Within DD-RSH-CAM, a Cu-on-Si substitution in zinc-blende GeSi is found to have a zero-phonon transition energy for electron capture by the q = 0 defect of 0.59 eV, a Franck–Condon relaxation energy on electron trapping by the 0 charge state of 0.14 eV, an average phonon energy ⟨ħω⟩ for electron trapping at a defect of charge 0 of 29 meV, a photoluminescence peak energy for radiative recombination of a conduction-band electron with the defect in charge state 0 of 0.45 eV and a PL FWHM (300 K, electron capture, initial charge 0) of 0.21 eV.